First-principles data

HSE06 predicts that Ag3Cu3P2S8 (space group P1) has a cell volume per atom of 19.6 Å^3/atom.
r²SCAN gives the Co3Ni (111) surface (space group Pm-3m) an electron work function of 4.98 eV.
HSE06 predicts that CuB3O5 (space group P212121) has a formation energy per atom of -2.11 eV atom⁻¹.
r²SCAN+rVV10 gives the point defect V_As[0] in Si3As (space group P-3m1) a net moment change per monovacancy (ΔM_vac) of 0.00 Bohr magnetons.
r²SCAN+rVV10 gives HgZn4BeTe6 (space group C222) a cell volume per atom of 28.0 Å^3/atom.
r²SCAN gives Ti15O14N7 (space group R3) a cell volume per atom of 11.3 Å^3/atom.
r²SCAN+U gives Sn8W8O33 (space group P1) a shear modulus of 46 GPa and an elastic modulus of 115 GPa.
DD-RSH-CAM with spin-orbit coupling predicts that chalcopyrite ZnSiAs2 has a calculated DD-RSH-CAM E_g(min. direct) − E_g(fundamental) of 0.00 eV.
r²SCAN gives Pt2CuB2 (space group P-3m1) a ρ_calc of 13.05 g/cm3, an E_hull (compound itself excluded from the hull) of 136 meV/atom, an energy of cohesion of 5.59 eV atom⁻¹ and a DOS(E_F) of 0.28 per eV per atom.
r²SCAN gives Nd28C2O41 (space group P3) a cell volume per atom of 15.6 Å^3/atom.
r²SCAN predicts that TlNbF6 (space group R-3) has a r2SCAN electronic dielectric constant of 2.72.
r²SCAN predicts that TlCaReO5 (space group Cmcm) has a cell volume per atom of 16.1 Å^3/atom.
the study of doping limits (r²SCAN, against HSE06's band edges) predicts that La3Sc5O12 (space group Ia-3d) has a p-type pinning level E_pin − E_VBM of 0.92 eV.
r²SCAN predicts that Zr3AlO (space group Pm-3m) has a formation energy per atom of -1.26 eV atom⁻¹.
r²SCAN predicts that GeIr2O6 (space group P-421m) has a formation energy per atom of -1.23 eV atom⁻¹.
r²SCAN gives Mn7Ni2Ga7 (space group Pmm2) a compression modulus of 105 GPa.